First-principles data

Within GGA-PBE, Na₂CuCl₃ [No. 164] (6 GPa) is found to have a calculated smallest direct gap of 2.290 eV. Within GGA-PBEsol, Cu₂MnGaSe₄ [No. 82] (-0.5% [001] uniaxial strain) is found to have a net magnetic moment of 0.5 μB per atom.